Calculations on As1 Ba1 Cd1 F1 (P4/nmm, #129) (ε_[001] = +1%, uniaxial) with LDA yield an electron effective mass of 0.24 mₑ. In experiments on unstrained BaTiO3 (P4mm), the smallest direct gap is 3.05 eV (298 K, optical absorption). Calculations on orthorhombic perovskite BaTiO$_{3}$ (ε_[100] = +1.5%, uniaxial) with GW (G₀W₀@PBE) yield a computed smallest valence-to-conduction band gap at the same k-point of 4.191 eV. With PBE+D3(BJ), we obtain for As2 W1 (I4/mmm, #139) (remark: without LO-TO splitting) an ω$_{max}$(Γ) of 211 cm-1. Calculations on Cr1 Mo1 N4 W2 (P-3m1, #164) with r²SCAN (remark: doubtful) yield a DOS near E$_{F}$ (about ±0.2 eV) of 0.421 states/eV per atom. Calculations on Au2 Cl3 Cs2 I3 (Fmm2, #42) (ε_[001] = -2.4%, uniaxial) with GGA-PBE yield a distance from Au to its farthest first-shell neighbor of 2.695 Å and a mean strain normal to the load axis of 0.489 %. Calculations on Co3 Fe1 (Pm-3m, #221) with GGA-PBEsol yield a DOS near E$_{F}$ (about ±0.2 eV) of 1.112 states/eV per atom, a degree of spin polarisation around E$_{F}$ of -54.16 %, a highest spin moment of any atom of 2.484 μB and an energy relative to the Cmmm phase of -6.84 meV atom⁻¹. With LDA, we obtain for O6 Pb2 Sn1 Ti1 (Pmm2, #25) (biaxial ε$_{∥}$ = +0.8%, (001) plane) a computed smallest valence-to-conduction band gap at the same k-point of 1.635 eV. With MS2, we obtain for ScYAlN3 (P3m1) (remark: doubtful: it includes the strain energy of another functional's geometry) a ΔH$_{f}$ of -1.57 eV atom⁻¹.